Compound  Space group  Theory  Density [g/cm³]  Mean distance to the nearest neighbour [Å]  Lattice constant a [Å]  Lattice constant b [Å]  Lattice constant c [Å]  Β of the conventional cell [°]
Ba$_2$Pb$_3$SnS$_6$  C2, #5  hybrid DFT (HSE06)  5.811  2.874  7.563  12.91  7.467  108.8
AgHg2LuSe2S2  Cm  DFT (r2SCAN)  6.879  2.543  15.20  4.375  7.222  114.4